[rev-vdW-DF2] Re₂Mo₂S₃Se₂Te₃ [Cm] (remark: doubtful: it includes the strain energy of another functional's geometry): energy of mixing from Mo4S3Se2Te3 and Re4S3Se2Te3 in the Cm structure = 23.98 meV/atom